DFT results

Σ11 (7 7 10)/(1 1 14)[1-10] asymmetric tilt grain boundary in bcc Ta
functional: r²SCAN
remark: a lower structure may exist; may depend on the cell's size
r_max of interstitial sites (site centre to nearest nucleus): 2.32 Å

the Σ57 (445)[1-10] symmetric tilt grain boundary in CsCl-type RuAl
functional: r²SCAN
r_max of interstitial sites (site centre to nearest nucleus): 2.12 Å

the Σ41 (540)[001] symmetric tilt grain boundary in fcc Cu
functional: r²SCAN
remark: a lower structure may exist; may depend on the cell's size
r_max of interstitial sites (site centre to nearest nucleus): 2.03 Å